Simulation summary

* FrCaBr3 (space group Pm-3m): DFT (r2SCAN) r2SCAN gap without the coupling 5.09 eV
* C2H6N10 (space group P-1): DFT (r2SCAN) r2SCAN gap without the coupling 4.59 eV
* AgSb3S5 (space group C2/m): DFT (r2SCAN) r2SCAN gap without the coupling 0.40 eV
* C7H8N2O4 (space group P-1): DFT (r2SCAN) r2SCAN gap without the coupling 2.81 eV
* pyrochlore Tl2Ge2O7: DFT (r2SCAN) r2SCAN gap without the coupling 0.36 eV
* Fr3Rb2Br5 (space group C2/m): DFT (r2SCAN) r2SCAN gap without the coupling 4.62 eV
* lead bismuth oxyiodide (space group I4mm): DFT (r2SCAN) r2SCAN gap without the coupling 2.20 eV; vs experiment: PbBiO2I (I4/mmm): band gap 1.9 eV
* cesium hexafluorovanadate(V) (space group R-3m): DFT (r2SCAN) r2SCAN gap without the coupling 3.62 eV
* AgCuAs2O6 (space group C2/c): DFT (r2SCAN) r2SCAN gap without the coupling 0.35 eV
* NaLi2AsBr6 (space group R3): DFT (r2SCAN) r2SCAN gap without the coupling 3.33 eV
* CsK2ScF6 (space group P21/c): DFT (r2SCAN) r2SCAN gap without the coupling 7.13 eV
* CaMgMo2O8 (space group I-4m2): DFT (r2SCAN) r2SCAN gap without the coupling 4.16 eV